At the r2SCAN level, ordered CaGa0.25Al0.75 in Pmm2 shows an ε′(633 nm) of -7.2 and an imaginary permittivity ε″ at 633 nm of 14.
At the r2SCAN level, ZrPdPtAu in I-4m2 shows an ε′(633 nm) of 9.0 and an imaginary permittivity ε″ at 633 nm of 28.
According to r2SCAN, Ca2Cu4InSn3 in P-4m2 has an ε′(633 nm) of -5.9 and an imaginary permittivity ε″ at 633 nm of 15.
According to r2SCAN, SrCa2B18 in P4/mmm has an ε′(633 nm) of 10 and an imaginary permittivity ε″ at 633 nm of 0.13.
At the r2SCAN level, NiRh3In4 in I4/mmm shows an ε′(633 nm) of -1.7 and an imaginary permittivity ε″ at 633 nm of 13.
According to r2SCAN+rVV10, KYbSe2 in R-3m has an ε′(633 nm) of 3.6 and an imaginary permittivity ε″ at 633 nm of 0.57.
According to r2SCAN, PdCu6Zn2 in C2/m has an ε′(633 nm) of -12 and an imaginary permittivity ε″ at 633 nm of 5.6.
According to r2SCAN, CrCo2Ni9 in P4/mmm has an ε′(633 nm) of -13 and an imaginary permittivity ε″ at 633 nm of 26.
At the r2SCAN level, La3In in I4/mmm shows an ε′(633 nm) of -12 and an imaginary permittivity ε″ at 633 nm of 23.
According to r2SCAN, LiCaSn in P-6m2 has an ε′(633 nm) of 8.2 and an imaginary permittivity ε″ at 633 nm of 14.
According to r2SCAN, Hf2NiRh5 in Pbam has an ε′(633 nm) of -2.2 and an imaginary permittivity ε″ at 633 nm of 14.
According to r2SCAN, Mg5Ag2 in Ibam has an ε′(633 nm) of -25 and an imaginary permittivity ε″ at 633 nm of 14.
According to r2SCAN, ScMgIn in P-62m has an ε′(633 nm) of -7.1 and an imaginary permittivity ε″ at 633 nm of 24.
At the r2SCAN level, ordered Sc2RhIn0.5Ga0.5 in R-3m shows an ε′(633 nm) of 1.2 and an imaginary permittivity ε″ at 633 nm of 6.1.
According to r2SCAN, Ag5AuZn4 in C2/m has an ε′(633 nm) of -20 and an imaginary permittivity ε″ at 633 nm of 17.
At the r2SCAN level, Sc4GaAlO in Cmcm shows an ε′(633 nm) of -1.1 and an imaginary permittivity ε″ at 633 nm of 17.